First-principles data

## gas-phase reaction TaCl3(OiPr)2 → TaCl3(OiPr) + OiPr
ωB97M-V//PBE0-D3(BJ) results
remark: not checked against measurements
bond dissociation enthalpy at 298 K: 406.7 kJ/mol
Gibbs energy of reaction at 298 K and 1 bar: 346 kJ/mol
Gibbs energy of reaction at 500 K and 1 bar: 303 kJ/mol
Gibbs energy of reaction at 700 K and 1 bar: 260 kJ/mol

## gas-phase reaction B(iBu)Cl2 → BCl2 + iBu
ωB97M-V//PBE0-D3(BJ) results
remark: not checked against measurements
bond dissociation enthalpy at 298 K: 441.7 kJ/mol
Gibbs energy of reaction at 298 K and 1 bar: 386 kJ/mol
Gibbs energy of reaction at 500 K and 1 bar: 346 kJ/mol
Gibbs energy of reaction at 700 K and 1 bar: 306 kJ/mol

## the gas-phase reaction ZnMe(Me-amd) → ZnMe + Me-amd, Me-amd: N,N'-dimethylacetamidinato
ωB97M-V//PBE0-D3(BJ) results
remark: not checked against measurements; unsure, as CCSD(T) disagrees
bond dissociation enthalpy at 298 K: 354.2 kJ/mol
Gibbs energy of reaction at 298 K and 1 bar: 309 kJ/mol
Gibbs energy of reaction at 500 K and 1 bar: 275 kJ/mol
Gibbs energy of reaction at 700 K and 1 bar: 241 kJ/mol

## gas-phase reaction Ag(thd) → Ag + thd, thd: 2,2,6,6-tetramethyl-3,5-heptanedionato
r²SCAN-D4//PBE0-D3(BJ) results
remark: not checked against measurements
bond dissociation enthalpy at 298 K: 231.4 kJ/mol

## gas-phase reaction ZnEt2(thf) → ZnEt2 + THF, thf: tetrahydrofuran
ωB97M(2)//PBE0-D3(BJ) results
remark: not checked against measurements
bond dissociation enthalpy at 298 K: 32.9 kJ/mol

## the gas-phase reaction Ru(CO)4(py) → Ru(CO)3(py) + CO, py: pyridine
CCSD(T)//PBE0-D3(BJ) results
bond dissociation enthalpy at 298 K: 102.2 kJ/mol

## gas-phase reaction Ti(tBu)Cl3 → TiCl3 + tBu
ωB97M-V//PBE0-D3(BJ) results
remark: unsure, as CCSD(T) disagrees
bond dissociation enthalpy at 298 K: 178.4 kJ/mol
Gibbs energy of reaction at 298 K and 1 bar: 121 kJ/mol
Gibbs energy of reaction at 500 K and 1 bar: 82 kJ/mol
Gibbs energy of reaction at 700 K and 1 bar: 44 kJ/mol

## gas-phase reaction S(OiPr)2 → S(OiPr) + OiPr
r²SCAN-D4//PBE0-D3(BJ) results
remark: not checked against measurements
bond dissociation enthalpy at 298 K: 250.4 kJ/mol